## orthorhombic Cd3SSeTe(100) slab [Imm2], 8.7 Å film
WC results
remark: doubtful: it includes the strain energy of another functional's geometry
specific surface energy: 0.30 J/m2

## monoclinic NaAlSe2(010) slab [C2/c], 4.4 Å film
HSE results
specific surface energy: 0.11 J/m2

## orthorhombic YPd2Ga(001) slab [Pnma], 8.3 Å film
r2SCAN+SOC results
remark: doubtful: it includes the strain energy of another functional's geometry
specific surface energy: 1.41 J/m2

## Cd3S2Se [Cc], (010) surface, 3.6 Å film
PET-MAD-S 1.6 (machine-learned potential) results
specific surface energy: 0.32 J/m2

## monoclinic Pd5Au2Zn2(010) slab [C2/m], 6.0 Å film
r²SCAN results
specific surface energy: 1.49 J/m2

## Y3Rh2Sn [P4/mmm], (110) surface, 9.5 Å film
r²SCAN results
specific surface energy: 1.12 J/m2

## hexagonal YbCdSn(10-10) slab [P-62m], 19.4 Å film
HSE results
remark: doubtful: it includes the strain energy of another functional's geometry
specific surface energy: 0.92 J/m2

## hexagonal Zr4InGeN2(11-20) slab [P-6m2], 6.5 Å film
HSE results
remark: doubtful: it includes the strain energy of another functional's geometry
specific surface energy: 1.69 J/m2